| compound | space group | case | experiment | functional | remark | result |
|---|---|---|---|---|---|---|
| Ga5P2As2Sb | C2 | (100) surface, 13.4 Å film | - | PBEsol+D3(BJ) | - | ionization potential (IP) 4.70 eV |
| Al<sub>4</sub>ScTi<sub>2</sub> | I4/mmm | neutral titanium on the scandium site (Ti<sub>Sc</sub>), 28-atom cell | - | r²SCAN | - | average DOS within approximately ±0.4 eV of the Fermi level 0.816 states/eV per atom |
| CdPb<sub>4</sub>STe<sub>4</sub> | C2/m | neutral missing tellurium atom (V<sub>Te</sub>) (next to 3 Cd and 3 Pb), 30-atom cell, from the pure elements | - | AM05 | doubtful: it includes the strain energy of another functional's geometry | energy of formation 1.87 eV |
| RbZn2BO3Cl2 | R32 | Hg substituting for B, 1 in 4 | - | AM05 | - | net spin magnetic moment per cell 1 μB; largest single-site spin moment (m<sub>max</sub>) 0.389 μB |
| Ba<sub>3</sub>GeO<sub>9</sub>Si<sub>2</sub> | R-3m | - | - | evGW@r²SCAN | - | theoretical VBM–CBM gap 6.20 eV |
| Se<sub>6</sub>TiZr<sub>2</sub> | P-31m | two-dimensional (2D) nanosheet, 2 layers | - | HSE06+D3 | - | average nearest-neighbor distance 2.592 Å; out-of-plane distance between the outermost atoms 9.402 Å; average interlayer distance d 6.306 Å |
| (110)-oriented In<sub>2</sub>IrRh surface | Fm-3m | 9.1 Å film | - | GGA-PBEsol | - | γ<sub>surf</sub> 1.28 J m-2 |
| (101)-oriented Au<sub>4</sub>Ni surface | I4/m | 10.0 Å film | - | AM05 | doubtful: it includes the strain energy of another functional's geometry | γ<sub>surf</sub> 1.70 J m-2 |
| (001)-oriented Co<sub>2</sub>Ge surface | P4/nmm | 11.7 Å film | - | rev-vdW-DF2 | - | net spin moment 0.67 μ_B/atom |
| BiISe | P2<sub>1</sub>/m | two-dimensional (2D) nanosheet, 2 layers | BiISe (Pnma): ionisation energy = 6.3 eV (approximate, BiOI contamination on sample surface) | PBEsol+D3(BJ) | - | ionization potential (IP) 6.03 eV |
| MgMnSn4 | Fmmm | neutral Mn vacancy, 24-atom cell, from the pure elements | - | r²SCAN | - | energy of formation 0.82 eV |
| Ga<sub>4</sub>Y<sub>3</sub>Zn<sub>2</sub> | C2/m | indium incorporated on the gallium sublattice (In<sub>Ga</sub>) (next to 2 Ga and 1 Zn), 1 in 12 | - | r²SCAN | - | average DOS within approximately ±0.4 eV of the Fermi level 0.426 states/eV per atom |
| Al<sub>3</sub>Ga<sub>5</sub>N<sub>7</sub>P | Cm | tin incorporated on the aluminum sublattice (Sn<sub>Al</sub>) (site 2 of 3), 1 in 6 | - | GGA-PBEsol | - | average DOS within approximately ±0.4 eV of the Fermi level 0.067 states/eV per atom |
| MgSc<sub>4</sub>Se<sub>8</sub>Y | R3m | neutral magnesium on the selenium site (Mg<sub>Se</sub>) (next to 1 Mg and 3 Sc), 28-atom cell | - | HSE | - | average DOS within approximately ±0.4 eV of the Fermi level 0.490 states/eV per atom |
| HgO<sub>3</sub>Zn<sub>2</sub> | Fdd2 | - | - | PBEsol0 | doubtful | theoretical widest DOS gap near the Fermi level E<sub>F</sub> 1.440 eV |
| Ga7P3As2Sb2 | P1 | neutral Sb vacancy (site 2 of 2), 28-atom cell, from the pure elements | - | GGA-PBEsol | - | energy of formation 2.35 eV |
| HfFeB4 | Cmmm | neutral C interstitial, 24-atom cell, from the pure elements | - | GGA-PBEsol | - | energy of formation 4.78 eV |
| Sc3C2 | P-3m1 | N substituting for C, 1 in 14 | - | v2-sregTM | - | average DOS within approximately ±0.4 eV of the Fermi level 0.428 states/eV per atom |
| HfNi<sub>3</sub>Pt<sub>4</sub> | C2/m | aluminum incorporated on the nickel sublattice (Al<sub>Ni</sub>) (next to 4 Ni and 8 Pt), 1 in 12 | - | r²SCAN | - | a-axis lattice constant 5.533 Å; b 5.534 Å; cell length c 7.930 Å; average distance from the impurity site to the 12 nearest atoms 2.698 Å; volume change per atom 0.458 % |
| Ba<sub>2</sub>HfO<sub>14</sub>Sn<sub>4</sub>Zr | C2 | - | - | HSE | - | theoretical VBM–CBM gap 4.07 eV |
| Bi<sub>3</sub>La | - | (100)-oriented film, about 9 Å thick ({110} on the underlying tetragonal axes), with Sb for the outermost Bi | - | HSE | - | average DOS within approximately ±0.2 eV of the Fermi level 0.464 states/eV per atom |
| Al<sub>2</sub>GaIr<sub>6</sub>Zn<sub>3</sub> | Cmmm | - | - | HSE | - | theoretical VBM–CBM gap 0.00 eV |
| Ru4Zn2SnGe | P4/mmm | neutral Zn vacancy (14-fold site), 32-atom cell, from the pure elements | - | BEEF-vdW | doubtful: it includes the strain energy of another functional's geometry | energy of formation 1.74 eV |
| InNi<sub>3</sub>RuSi<sub>7</sub> | Cmc2<sub>1</sub> | far pair | - | rev-vdW-DF2 | - | average DOS within approximately ±0.4 eV of the Fermi level 0.291 states/eV per atom |